First-principles data

Formula  Space group  System  Theory  Remark  Result
β-N<sub>4</sub>Si<sub>3</sub>  P6<sub>3</sub>/m, No. 176  Si<sub>N</sub>-Al<sub>Si</sub> pair, N site, CN = 3 (Si), d<sub>avg</sub> = 1.73 Å, M = 1 μB (q = +3), 0 μB (q = +2), metastable at q = +2  DD-r2SCAN  one charge is never the lowest (negative U)  ΔQ (+3/+2) 1.94 amu^½ Å; largest atomic displacement between the +3 and +2 charge states 0.26 Å
zinc-blende InP  -  Ni<sub>In</sub> center, μ<sub>tot</sub>(q = 0) = 3 μB, μ<sub>tot</sub>(q = -1) = 2 μB  r²SCAN  -  ΔQ (0/-1) 2.17 amu^½ Å; largest atomic displacement between the 0 and -1 charge states 0.12 Å
MgO  Fm-3m  Ge on Mg's site, net spin 0 μB at charge +2 and 1 μB at charge +1  HISS  one charge is never the lowest (negative U)  ΔQ (+2/+1) 1.98 amu^½ Å; largest atomic displacement between the +2 and +1 charge states 0.22 Å
alpha-Al2O3  R-3c  Pb on Al's site, net spin 1 μB at charge 0 and 0 μB at charge -1  HSE06  -  ΔQ (0/-1) 2.36 amu^½ Å; largest atomic displacement between the 0 and -1 charge states 0.14 Å
interstitial H near the interfaces of the HfO<sub>2</sub>/SiO<sub>2</sub> stack on Si(110)  -  0.1 Å into the Si from interface 1, the upper (110) face of Si against SiO2, bonded to 1 O at charge +1, bonded to 1 Si at charge -1  HSE06  one site in one model; its depth differs with its charge; this method missed its lab check; includes rebonding  ΔQ (+1/-1) 5.1 amu^½ Å
diamond cubic Si  Fd-3m  interstitial C, net spin 0 μB at charge 0 and 1 μB at charge -1  HSE06  -  ΔQ (0/-1) 1.69 amu^½ Å; largest atomic displacement between the 0 and -1 charge states 0.29 Å
4H-CSi  -  H<sub>i</sub>-Ge<sub>Si</sub> pair, Si_k site, net magnetic moment 1 μB when the charge is 0 and 0 μB when it is -1  DD-r2SCAN  one charge is never the lowest (negative U); the pair isn't bound at some charges  ΔQ (0/-1) 1.12 amu^½ Å; largest atomic displacement between the 0 and -1 charge states 0.15 Å
quartz (O<sub>2</sub>Si)  P3<sub>2</sub>21, No. 154  Li<sub>i</sub>-Mg<sub>Si</sub> pair, net spin moment: 1 μB for charge +2, 2 μB for charge +1, metastable defect configuration for charge +1  HSE06  it has rearranged away from the named sites; the same atoms are lower as another defect  ΔQ (+2/+1) 8.85 amu^½ Å; largest atomic displacement between the +2 and +1 charge states 1.02 Å
monoclinic O<sub>2</sub>Zr  P2<sub>1</sub>/c, No. 14  Pd<sub>Zr</sub> center, μ<sub>tot</sub>(q = +1) = 1 μB, μ<sub>tot</sub>(q = 0) = 0 μB  HISS  the same atoms are lower as another defect  ΔQ (+1/0) 2.76 amu^½ Å; largest atomic displacement between the +1 and 0 charge states 0.18 Å
zinc-blende AsGa  F-43m, No. 216  V<sub>As</sub>-Zn<sub>Ga</sub> pair, net spin moment: 0 μB for charge 0, 1 μB for charge -1, metastable defect configuration for charge 0  HSE06  one charge is never the lowest (negative U)  ΔQ (0/-1) 5.48 amu^½ Å; largest atomic displacement between the 0 and -1 charge states 0.60 Å
monoclinic HfO2  P21/c  W on Hf's site next to a vacancy of O, on the O site with 4 Hf neighbours at a mean 2.20 Å, net spin 2 μB at charge +2 and 1 μB at charge +1, in a metastable form at charge +2  HISS  -  ΔQ (+2/+1) 3.80 amu^½ Å; largest atomic displacement between the +2 and +1 charge states 0.18 Å
α-Ge  -  V<sub>Ge</sub>-B<sub>Ge</sub> pair, μ<sub>tot</sub>(q = -2) = 1 μB, μ<sub>tot</sub>(q = -3) = 0 μB  r²SCAN  the pair isn't bound at some charges; less sure for a partly filled level; depends on the cell's size; one charge would lose its carrier to a band  ΔQ (-2/-3) 1.41 amu^½ Å; largest atomic displacement between the -2 and -3 charge states 0.06 Å
interstitial H near the interface of SiO2 on relaxed Si0.25Ge0.75(001)  -  0.6 Å into the Si<sub>0.25</sub>Ge<sub>0.75</sub> from interface 2, 2 Si neighbours at charge +1, 1 Si at charge -1  HSE06  one site in one model; a metastable level; its rebonding leaves an atom further out short of a bond; this method missed its lab check; includes rebonding  ΔQ (+1/0) 8.7 amu^½ Å
α-GaN  -  V<sub>N</sub>-Mg<sub>Ga</sub> pair, μ<sub>tot</sub>(q = +2) = 0 μB, μ<sub>tot</sub>(q = +1) = 1 μB  HISS  one charge is never the lowest (negative U)  ΔQ (+2/+1) 3.68 amu^½ Å; largest atomic displacement between the +2 and +1 charge states 0.23 Å
α-quartz GeO<sub>2</sub>  P3<sub>1</sub>21, No. 152  F<sub>O</sub> center, μ<sub>tot</sub>(q = +1) = 0 μB, μ<sub>tot</sub>(q = 0) = 1 μB  HISS  one charge is never the lowest (negative U)  ΔQ (+1/0) 6.68 amu^½ Å; largest atomic displacement between the +1 and 0 charge states 0.78 Å
antiferrodistortive O<sub>3</sub>SrTi  -  V<sub>Ti</sub> center, net spin moment: 0 μB for charge 0, 1 μB for charge -1, metastable defect configuration for charge 0  DD-r2SCAN  a lower electronic state was found; one charge is never the lowest (negative U); one charge would lose its carrier to a band; depends on the cell's size; may include a distortion of the host itself  ΔQ (0/-1) 3.88 amu^½ Å; largest atomic displacement between the 0 and -1 charge states 0.52 Å
beta-Ga2O3  C2/m  S on O's site, on the O site with 3 Ga neighbours at a mean 1.91 Å, net spin 0 μB at charge +4 and 1 μB at charge +3, in a metastable form at charge +4  DD-r2SCAN  it has rearranged away from the named sites; the same atoms are lower as another defect; one charge is never the lowest (negative U)  ΔQ (+4/+3) 6.59 amu^½ Å; largest atomic displacement between the +4 and +3 charge states 0.64 Å
As_Ga point defect near the Al<sub>2</sub>O<sub>3</sub>/As-terminated GaAs(001) heterointerface  -  2.5 Å from interface 2 on the GaAs side, lower As-terminated GaAs (001) abutting Al<sub>2</sub>O<sub>3</sub>, 4×As coordination  HSE06  one site in one model; this method missed its lab check; includes rebonding  ΔQ (+2/0) 12.2 amu^½ Å
hexagonal La<sub>2</sub>O<sub>3</sub>  P-3m1, No. 164  Cr<sub>La</sub> center, μ<sub>tot</sub>(q = -2) = 5 μB, μ<sub>tot</sub>(q = -3) = 4 μB  HSE06  one charge is never the lowest (negative U); the spin is unsure; it has rearranged away from the named sites  ΔQ (-2/-3) 6.62 amu^½ Å; largest atomic displacement between the -2 and -3 charge states 0.54 Å
monoclinic GaInO<sub>4</sub>Zn  P2/m, No. 10  H<sub>i</sub>-V<sub>In</sub> pair, cations ordered, In site, first shell of 6 O with mean distance 2.19 Å, m<sub>tot</sub> = 1 μB at q = -1 and 0 μB at q = -2  HISS  -  ΔQ (-1/-2) 3.15 amu^½ Å; largest atomic displacement between the -1 and -2 charge states 0.21 Å
O interstitial near the amorphous HfO<sub>2</sub>/amorphous InGa<sub>3</sub>Zn<sub>2</sub>O<sub>8</sub> interface  -  4.1 Å from interface 2 in a-HfO<sub>2</sub>, coordinated by 2 Hf and 1 O in the 0 charge state and by 5 Hf in the -2 charge state  HSE06  one site in one model; a metastable level; its depth differs with its charge; this method missed its lab check; includes rebonding  ΔQ (0/-1) 13.2 amu^½ Å
Ga_Si near the Si<sub>3</sub>N<sub>4</sub>/Al<sub>0.25</sub>Ga<sub>0.75</sub>N polar-face interfaces  -  4.0 Å into amorphous Si<sub>3</sub>N<sub>4</sub> from interface 1 (metal-polar Al<sub>0.25</sub>Ga<sub>0.75</sub>N(0001)/Si<sub>3</sub>N<sub>4</sub>), site bonded to 4 N  HSE06  one site in one model; the glass itself may hold the carrier; its rebonding leaves an atom further out short of a bond; involves a charge at which the stack's own anions bond to each other; this method missed its lab check; includes rebonding  ΔQ (+1/-1) 10.9 amu^½ Å
zinc-blende Si<sub>0.5</sub>Ge<sub>0.5</sub>  -  V<sub>Si</sub>-P<sub>Si</sub> pair, ordered alloy, total magnetic moment 0 μB for q = +1 and 1 μB for q = 0  r²SCAN  the same atoms are lower as another defect; the spin is unsure  ΔQ (+1/0) 2.09 amu^½ Å; largest atomic displacement between the +1 and 0 charge states 0.12 Å
O vacancy near the a-SiO<sub>2</sub>/monolayer-MoS<sub>2</sub> interface  -  a-SiO<sub>2</sub> side, 5.5 Å from interface 2, site with 2 Si nearest neighbors  HSE06+D3(BJ)  one site in one model; one charge is only metastable; this method missed its lab check; includes rebonding  ΔQ (+1/0) 9.2 amu^½ Å
wurtzite AlN  P6<sub>3</sub>mc, No. 186  H<sub>i</sub>-Zn<sub>Al</sub> pair, μ<sub>tot</sub>(q = +1) = 1 μB, μ<sub>tot</sub>(q = 0) = 0 μB  HSE06  -  ΔQ (+1/0) 1.28 amu^½ Å; largest atomic displacement between the +1 and 0 charge states 0.12 Å
3C-GaP  -  P<sub>i</sub> center, μ<sub>tot</sub>(q = 0) = 1 μB, μ<sub>tot</sub>(q = -1) = 0 μB  DD-r2SCAN  -  ΔQ (0/-1) 6.99 amu^½ Å; largest atomic displacement between the 0 and -1 charge states 0.46 Å
zinc-blende GaSb  -  Sb<sub>Ga</sub> center, μ<sub>tot</sub>(q = +1) = 1 μB, μ<sub>tot</sub>(q = 0) = 0 μB  HISS  -  ΔQ (+1/0) 2.08 amu^½ Å; largest atomic displacement between the +1 and 0 charge states 0.07 Å
rutile O<sub>2</sub>Sn  P4<sub>2</sub>/mnm, No. 136  N<sub>O</sub> center, μ<sub>tot</sub>(q = +3) = 2 μB, μ<sub>tot</sub>(q = +2) = 1 μB  HSE06  it has rearranged away from the named sites; one charge is never the lowest (negative U)  ΔQ (+3/+2) 3.36 amu^½ Å; largest atomic displacement between the +3 and +2 charge states 0.29 Å
near-interface O interstitial in the o-Hf<sub>0.5</sub>Zr<sub>0.5</sub>O<sub>2</sub>(100)/a-SiO<sub>2</sub> stack  -  0.4 Å into the orthorhombic Hf0.5Zr0.5O2 from interface 1, bonded to 1 Hf + 2 O at charge +2, bonded to 1 Hf + 1 Si + 1 Zr at charge -2  HSE06  one site in one model; the defect moves or rebonds away from this site; this method missed its lab check; includes rebonding  ΔQ (0/-2) 10.4 amu^½ Å
rutile O<sub>2</sub>Ti  P4<sub>2</sub>/mnm, No. 136  Pt<sub>Ti</sub> center, μ<sub>tot</sub>(q = +1) = 1 μB, μ<sub>tot</sub>(q = 0) = 0 μB  HISS  depends on the cell's size  ΔQ (+1/0) 2.61 amu^½ Å; largest atomic displacement between the +1 and 0 charge states 0.21 Å
cubic BN  F-43m, No. 216  Co<sub>B</sub> center, μ<sub>tot</sub>(q = +1) = 1 μB, μ<sub>tot</sub>(q = 0) = 2 μB  r²SCAN  -  ΔQ (+1/0) 0.89 amu^½ Å; largest atomic displacement between the +1 and 0 charge states 0.07 Å
bixbyite In<sub>2</sub>O<sub>3</sub>  Ia-3, No. 206  V<sub>O</sub>-Hf<sub>In</sub> pair, In site in a shell of 6 O, mean radius 2.19 Å, charge states +2 and +1 with net moments of 1 μB and 0 μB respectively  HISS  the pair isn't bound at some charges  ΔQ (+2/+1) 3.89 amu^½ Å; largest atomic displacement between the +2 and +1 charge states 0.25 Å